Computed values

rhombohedral Sc2Ru3Co (space group R-3m, no. 166), ε_[0001] = +2%, uniaxial | DFT (r2SCAN) | electronic DOS in a window of about ±0.2 eV centered on the Fermi energy: 0.694 states/eV per atom | spin polarization near the Fermi level: -25.48 % | maximum local spin moment: 1.474 μB | orbital magnetic moment of the most magnetic element: 0.086 μB | elastic strain energy: 4.415 meV atom⁻¹ | uniaxial tensile stress (negative in compression): 4.565 GPa
MoS2 (space group P63mc), on the lattice of VS2 | TPSS | electronic DOS in a window of about ±0.2 eV centered on the Fermi energy: 0.380 states/eV per atom
D019 Fe3Ga, -3% isotropic strain within the (0001) plane | DFT (PBEsol) (remark: doubtful) | electronic DOS in a window of about ±0.2 eV centered on the Fermi energy: 0.896 states/eV per atom | spin polarization near the Fermi level: 18.78 % | elastic strain energy: 27.47 meV atom⁻¹
hexagonal Cu6AlSn (space group P-6m2, no. 187), cell parameters taken from Cu6InSn | DFT (LDA) | electronic DOS in a window of about ±0.2 eV centered on the Fermi energy: 0.321 states/eV per atom
La2Ni4ZnGa3 (space group P-4m2), +2.4% uniaxial strain along [110], other dimensions held | DFT (PBEsol) | electronic DOS in a window of about ±0.2 eV centered on the Fermi energy: 0.792 states/eV per atom | uniaxial tensile stress (negative in compression): 2.550 GPa
monoclinic SrCaPd2Al4Si2 (space group C2, no. 5) | MN15-L | electronic DOS in a window of about ±0.2 eV centered on the Fermi energy: 0.261 states/eV per atom
bcc wolfram | DFT (PBEsol) | electronic DOS in a window of about ±0.2 eV centered on the Fermi energy: 0.460 states/eV per atom | ⟨vF⟩: 8.183 10⁵ m/s | relative energy vs. the Pm-3n polymorph: -100.3 meV atom⁻¹
tetragonal NbWPt6 (space group P4/mmm, no. 123) | DFT (r2SCAN) | electronic DOS in a window of about ±0.2 eV centered on the Fermi energy: 1.442 states/eV per atom
hexagonal Hf3Pd2Pb3 (space group P-62m, no. 189) | hybrid DFT (HSE06) | electronic DOS in a window of about ±0.2 eV centered on the Fermi energy: 0.454 states/eV per atom
Pt5Cu3 (space group Cmmm) | DFT (r2SCAN) | electronic DOS in a window of about ±0.2 eV centered on the Fermi energy: 0.780 states/eV per atom | modulus of rigidity (Hill average): 69.49 GPa | aggregate Young's modulus Y (VRH): 189.3 GPa | Poisson's ratio (Voigt–Reuss–Hill average): 0.362 | longitudinal sound velocity vl (polycrystalline): 4.308 km/s | aggregate shear-wave velocity VS: 2.004 km/s
cubic LaLuMn2Al6 (space group Fm-3m, no. 225) | DFT (PBEsol) | electronic DOS in a window of about ±0.2 eV centered on the Fermi energy: 0.374 states/eV per atom | modulus of rigidity (Hill average): 47.49 GPa | aggregate Young's modulus Y (VRH): 121.8 GPa | single-crystal elastic constant C11: 244.6 GPa | single-crystal elastic constant C12: 17.33 GPa | single-crystal elastic constant C44: 24.02 GPa
rhombohedral Nb3Ru4In (space group R-3m, no. 166), +0.75% isotropic strain within the (0001) plane | hybrid DFT (HSE06) | electronic DOS in a window of about ±0.2 eV centered on the Fermi energy: 0.691 states/eV per atom | elastic strain energy: 2.353 meV atom⁻¹ | direction-averaged in-plane stress σip (positive for tension): 3.021 GPa